Within transition-state theory on optB88-vdW//r²SCAN+rVV10 (no better than guessing on published processes), the initial uptake of (cyclopentadienyl)tris(dimethylamido)hafnium after the inhibitor benzenethiol (100 Pa; a layer with a one-molecule gap in each cell wherever it stays) on bare W(110) versus amorphous SiO2 with 4.1 OH per nm² (precursor at 10 Pa) (remark: r2SCAN+rVV10 missed its lab check on sticking probabilities; first steps on ideal surfaces, not a film's selectivity; one patch of a glass that a learned potential made; the slab has a lower form; this approach missed its lab check on selectivity; uptake on W(110) may be too high) is found to have a log10 of the uptake rate on W(110) over that on SiO2 (150 °C) of -0.2, a log10 of the uptake rate on W(110) over that on SiO2 (250 °C) of -1.9 and a log10 of the uptake rate on W(110) over that on SiO2 (350 °C) of -3.3.